DFT results

[PBE0-D3(BJ)/SMD//B3LYP-D4] the aqueous oxidation of the Si-Ge bond of Si(GeH3)(OH)2-GeH3 (a cluster model of SiGe) by H2O2 with HF, 3 further explicit waters, etchant at 1 mol/L, its parts already together, multistep oxidation (remark: this method missed its lab check; the change with temperature is unreliable; ωB97M-V's barriers for Ge and SiGe are far above those from measured etch rates): log10 of the Eyring rate per bond in s⁻¹ (80 °C, 1 mol/L of preassociated etchant) = -0.3
[r²SCAN-D4/SMD//B3LYP-D4] the aqueous cleavage of the Si-Ge bond of SiH(OH)2-GeH3 (a cluster model of SiGe) by HF, 3 further explicit waters, etchant at 1 mol/L, associative path (remark: this method missed its lab check; the change with temperature is unreliable; ωB97M-V's barriers for Ge and SiGe are far above those from measured etch rates): log10 of the Eyring rate per bond in s⁻¹ (80 °C, 1 mol/L of etchant) = 4.3
[PBE0-D3(BJ)/SMD//B3LYP-D4] oxidative attack of CH3C(O)OOH on the Ge–H bond of the SiGe model cluster GeH(SiH₃)(OH)-H in aqueous solution, extra explicit H2O: 3, etchant: 1 mol/L, mechanism: one-step oxidation (remark: this method missed its lab check; the change with temperature is unreliable; B3LYP-D4 and ωB97M-V disagree, so the saddle may be misplaced; ωB97M-V's barriers for Ge and SiGe are far above those from measured etch rates): log10 of the Eyring rate per bond in s⁻¹ (80 °C, 1 mol/L of etchant) = -2.1
[PBE0-D3(BJ)/SMD//B3LYP-D4] aqueous Ga–As oxidation reaction between H₂O₂ and the Ga(OH)₂(H₂O)–AsH₂ molecular cluster model of GaAs, with 3 extra water molecules treated explicitly, 1 mol L⁻¹ etchant, oxidation via a multistep mechanism (remark: this method missed its lab check; the change with temperature is unreliable; B3LYP-D4 and ωB97M-V disagree, so the saddle may be misplaced; the metal has fewer neighbors than in many solids, so may react far more easily than its film; the metal may hold too few waters; ωB97M-V's barriers on metals are below measured ones): log10 of the Eyring rate per bond in s⁻¹ (80 °C, 1 mol/L of etchant) = -1.3
[DLPNO-CCSD(T)/CBS//B3LYP-D4 plus ωB97M-V/SMD solvation] aqueous cleavage of the B-N bond of B(OH)2-NHBH2 (a cluster model of boron nitride) by HF2⁻, with 3 extra explicit water molecules and 1 M etchant, via an associative route (remark: this method missed its lab check; the change with temperature is unreliable): log10 of the Eyring rate per bond in s⁻¹ (80 °C, 1 mol/L of etchant) = 1.4
[PBE0-D3(BJ)/SMD//B3LYP-D4] HF-aided breaking of the Si-Cl bond of SiCl₃-Cl by H2O under aqueous conditions, with 3 extra explicit water molecules and 1 M etchant, via an associative route (remark: this method missed its lab check; the change with temperature is unreliable): log10 of the Eyring rate per bond in s⁻¹ (80 °C, 1 mol/L of etchant) = 2.1
[LC-ωPBE-D3(BJ)/SMD//B3LYP-D4] cleavage of the Ga–Sb bond by aqueous OH⁻ in the GaCl₂(H₂O)-SbH₂ cluster model of GaSb, 3 additional explicit water molecules, 1 M etchant, hydrolysis (remark: this method missed its lab check; the change with temperature is unreliable; the metal has fewer neighbors than in many solids, so may react far more easily than its film; the metal may hold too few waters; ωB97M-V's barriers on metals are below measured ones): log10 of the Eyring rate per bond in s⁻¹ (80 °C, 1 mol/L of etchant) = -11.7
[r²SCAN-D4/SMD//B3LYP-D4] aqueous cleavage of the Si-O bond of SiF-O at a corner of the cage Si4O6, whose other corners bear H (a cluster model of SiO2) by HF, with 3 extra explicit water molecules and 1 M etchant, via an associative route (remark: this method missed its lab check; the change with temperature is unreliable): log10 of the Eyring rate per bond in s⁻¹ (80 °C, 1 mol/L of etchant) = 6.3